First-principles data

Calculations on RbLiSi2Te3 [R3c] with r²SCAN, of the electrons alone, at long wavelengths yield a birefringence of 0.463 and a refr. index of 2.553.

With r²SCAN, of the electrons alone, at long wavelengths, we obtain for monoclinic Y<sub>3</sub>SbTe<sub>6</sub> [C2/m, monoclinic] a birefringence of 0.088 and a refr. index of 3.297.

With r²SCAN, of the electrons alone, at long wavelengths, we obtain for monoclinic KCuMgSiS<sub>4</sub> [Pc, monoclinic] a birefringence of 0.045 and a refr. index of 2.169.

With r²SCANh, of the electrons alone, at long wavelengths, we obtain for SrCN2 [Pnnm] a birefringence of 0.292 and a refr. index of 1.718.

Calculations on monoclinic Bi<sub>2</sub>Ti<sub>2</sub>O<sub>7</sub> [P2<sub>1</sub>, monoclinic] with r²SCANh, of the electrons alone, at long wavelengths yield a birefringence of 0.048 and a refr. index of 2.403.

With r²SCANh, of the electrons alone, at long wavelengths, we obtain for cubic perovskite PbHfO<sub>3</sub> a birefringence of 0.000 and a refr. index of 2.381.

Calculations on tetragonal TiTaVO<sub>6</sub> [P4<sub>2</sub>nm, tetragonal] with HSE06, on the structure from r²SCAN, of the electrons alone, at long wavelengths yield a birefringence of 0.122 and a refr. index of 2.339.

With r²SCANh, of the electrons alone, at long wavelengths, we obtain for T2-MgAl<sub>2</sub>C<sub>2</sub> [P-3m1, trigonal] a birefringence of 0.174 and a refr. index of 2.647.

With r²SCAN, of the electrons alone, at long wavelengths, we obtain for Ca2ScNbO6 [R3] a birefringence of 0.038 and a refr. index of 2.098.

With r²SCAN, of the electrons alone, at long wavelengths, we obtain for rhombohedral LaYGa<sub>2</sub>O<sub>6</sub> [R3, rhombohedral] a birefringence of 0.062 and a refr. index of 2.100.

Calculations on triclinic Nb<sub>3</sub>V<sub>5</sub>O<sub>20</sub> [P1, triclinic] with r²SCAN+U, of the electrons alone, at long wavelengths yield a birefringence of 0.134 and a refr. index of 2.228.

Calculations on tetragonal V<sub>5</sub>SbO<sub>15</sub> [P4/n, tetragonal] with r²SCAN, of the electrons alone, at long wavelengths yield a birefringence of 0.403 and a refr. index of 2.446.

With r²SCAN, of the electrons alone, at long wavelengths, we obtain for monoclinic MgAl<sub>2</sub>SiN<sub>4</sub> [P2<sub>1</sub>, monoclinic] a birefringence of 0.039 and a refr. index of 2.041.

Calculations on rhombohedral Ba<sub>3</sub>Tm<sub>4</sub>O<sub>9</sub> [R32, rhombohedral] with HSE06, of the electrons alone, at long wavelengths yield a birefringence of 0.026 and a refr. index of 1.922.

Calculations on monoclinic Tl<sub>2</sub>BaO<sub>4</sub> [P2<sub>1</sub>/m, monoclinic] with r²SCANh, of the electrons alone, at long wavelengths yield a birefringence of 0.163 and a refr. index of 2.156.

With HSE06, of the electrons alone, at long wavelengths, we obtain for orthorhombic TeSeO<sub>4</sub> [Ima2, orthorhombic] a birefringence of 0.397 and a refr. index of 1.984.

With r²SCANh, of the electrons alone, at long wavelengths, we obtain for trigonal NdGeTaO<sub>6</sub> [P312, trigonal] a birefringence of 0.125 and a refr. index of 1.968.

With HSE06, of the electrons alone, at long wavelengths, we obtain for palmierite-type Sr<sub>3</sub>V<sub>2</sub>O<sub>8</sub> a birefringence of 0.018 and a refr. index of 1.847.

Calculations on tetragonal Li<sub>2</sub>Ti<sub>3</sub>Pd<sub>2</sub>AuIn<sub>3</sub> [I-4m2, tetragonal] with HSEsol, of the electrons alone, at long wavelengths yield a birefringence of 0.026 and a refr. index of 4.681.

Calculations on Ca3SnTe4 [Pm-3m] with r²SCAN, of the electrons alone, at long wavelengths yield a birefringence of 0.000 and a refr. index of 3.593.

Calculations on Ba2SiO3(CN2) [P-62m] with PBE0, of the electrons alone, at long wavelengths yield a birefringence of 0.184 and a refr. index of 1.659.

With r²SCAN, of the electrons alone, at long wavelengths, we obtain for monoclinic BaLaScZrO<sub>6</sub> [P2<sub>1</sub>, monoclinic] a birefringence of 0.018 and a refr. index of 2.131.

Calculations on monoclinic Cu<sub>2</sub>Ti<sub>3</sub>O<sub>8</sub> [C2/m, monoclinic] with HSE06, on the structure from r²SCAN+U, of the electrons alone, at long wavelengths yield a birefringence of 0.273 and a refr. index of 2.239.

Calculations on ZrTi3O8 [P2/c] with HSE06, of the electrons alone, at long wavelengths yield a birefringence of 0.061 and a refr. index of 2.201.

Calculations on AgHg3Ti3NbO12 [R3] with r²SCANh, of the electrons alone, at long wavelengths yield a birefringence of 0.015 and a refr. index of 2.535.

With r²SCAN, of the electrons alone, at long wavelengths, we obtain for trigonal Cs<sub>3</sub>Sc(PO<sub>4</sub>)<sub>2</sub> [P-3m1, trigonal] a birefringence of 0.064 and a refr. index of 1.737.

Calculations on orthorhombic K<sub>2</sub>NaSbSe<sub>2</sub>S<sub>2</sub> [Fmm2, orthorhombic] with r²SCAN, of the electrons alone, at long wavelengths yield a birefringence of 0.110 and a refr. index of 2.082.

Calculations on monoclinic Cu(BF<sub>4</sub>)F [C2/c, monoclinic] with HSE06, on the structure from r²SCAN+U+rVV10, of the electrons alone, at long wavelengths yield a birefringence of 0.067 and a refr. index of 1.414.

With r²SCAN+U, of the electrons alone, at long wavelengths, we obtain for monoclinic V<sub>2</sub>Mo<sub>2</sub>O<sub>11</sub> [C2/m, monoclinic] a birefringence of 0.639 and a refr. index of 2.387.

Calculations on orthorhombic NaCaPbInSe<sub>4</sub> [Imma, orthorhombic] with r²SCAN, of the electrons alone, at long wavelengths yield a birefringence of 0.305 and a refr. index of 3.352.

Calculations on monoclinic Na<sub>2</sub>Si<sub>2</sub>O<sub>5</sub> [P2<sub>1</sub>/c, monoclinic] with r²SCAN, of the electrons alone, at long wavelengths yield a birefringence of 0.014 and a refr. index of 1.518. Measurements on it find a refractive index of 1.507 (natrosilite (β), at 589 nm, least principal value).

Calculations on rhombohedral AlRe<sub>3</sub>O<sub>12</sub> [R3, rhombohedral] with r²SCANh, of the electrons alone, at long wavelengths yield a birefringence of 0.031 and a refr. index of 1.574.